Computed values

NaTiON [Pmmn] by DFT-r2SCAN -> closest approach in energy of the next band to the lowest conduction band in the vicinity of the CBM 1.92 eV, closest approach in energy of the top valence band to the next lower band around the VBM 1.09 eV, heavier-carrier mean m* 0.33 mₑ
α-TiNBr [Pmmn, no. 59] by DFT-r2SCAN -> closest approach in energy of the next band to the lowest conduction band in the vicinity of the CBM 1.27 eV, closest approach in energy of the top valence band to the next lower band around the VBM 0.15 eV, average in-plane hole effective mass (r2SCAN) 0.25 mₑ
Lu₂CCl₂ [P3m1, no. 156] by r2SCAN+rVV10 -> closest approach in energy of the next band to the lowest conduction band in the vicinity of the CBM 2.95 eV, closest approach in energy of the top valence band to the next lower band around the VBM 0.00 eV, splitting between the spin-up and spin-down conduction band minima 0.00 eV, splitting between the spin-up and spin-down valence band maxima 0.00 eV, mean in-plane effective mass of electrons me* 0.43 mₑ
GeBr·H2O [Cm] by r2SCAN+rVV10 -> closest approach in energy of the next band to the lowest conduction band in the vicinity of the CBM 1.77 eV, closest approach in energy of the top valence band to the next lower band around the VBM 0.02 eV, mean in-plane effective mass of electrons me* 0.03 mₑ
Ba₂FeTaO₆ [P4/mmm, no. 123] by DFT-r2SCAN -> closest approach in energy of the next band to the lowest conduction band in the vicinity of the CBM 0.40 eV, closest approach in energy of the top valence band to the next lower band around the VBM 0.96 eV
CsBiMo₂O₈ [Pccm, no. 49] by DFT-r2SCAN -> closest approach in energy of the next band to the lowest conduction band in the vicinity of the CBM 0.00 eV, closest approach in energy of the top valence band to the next lower band around the VBM 0.49 eV, splitting between the spin-up and spin-down conduction band minima 0.00 eV, splitting between the spin-up and spin-down valence band maxima 0.00 eV
RbBiMo₂O₈ [Pccm, no. 49] by DFT-r2SCAN -> closest approach in energy of the next band to the lowest conduction band in the vicinity of the CBM 0.00 eV, closest approach in energy of the top valence band to the next lower band around the VBM 0.47 eV, splitting between the spin-up and spin-down conduction band minima 0.00 eV, splitting between the spin-up and spin-down valence band maxima 0.00 eV
CsPb2Nb3O10 [Pmc21] by DFT-r2SCAN -> closest approach in energy of the next band to the lowest conduction band in the vicinity of the CBM 0.00 eV, closest approach in energy of the top valence band to the next lower band around the VBM 0.00 eV, splitting between the spin-up and spin-down conduction band minima 0.00 eV, splitting between the spin-up and spin-down valence band maxima 0.00 eV
Ca₂GeAsCl₅ [P3m1, no. 156] by r2SCAN+rVV10 -> closest approach in energy of the next band to the lowest conduction band in the vicinity of the CBM 2.71 eV, closest approach in energy of the top valence band to the next lower band around the VBM 0.00 eV, mean in-plane effective mass of electrons me* 0.10 mₑ
Ca5Ge5H2Br14 [P3m1] by DFT-r2SCAN -> closest approach in energy of the next band to the lowest conduction band in the vicinity of the CBM 0.05 eV, closest approach in energy of the top valence band to the next lower band around the VBM 0.00 eV, splitting between the spin-up and spin-down conduction band minima 0.00 eV, splitting between the spin-up and spin-down valence band maxima 0.00 eV, r2SCAN-calculated average conduction-band effective mass parallel to the layers 0.05 mₑ
Tl2FeBrF4 [P4/mmm] by DFT-r2SCAN -> closest approach in energy of the next band to the lowest conduction band in the vicinity of the CBM 0.15 eV, closest approach in energy of the top valence band to the next lower band around the VBM 0.00 eV
V₃OBr₆ [C2/m, no. 12] by r2SCAN+rVV10 -> closest approach in energy of the next band to the lowest conduction band in the vicinity of the CBM 0.00 eV, closest approach in energy of the top valence band to the next lower band around the VBM 0.04 eV